Simulation summary

hybrid DFT (HSE06) gives chalcopyrite BeGeAs₂ a min[E_CB2(k) − E_CB1(k)] for k near the CBM (HSE06, up to 5 eV) of 0.00 eV. DFT (r2SCAN) gives MgZn₄InAlO₈ in P2/m, No. 10 a V/N of 11.5 Å³ per atom.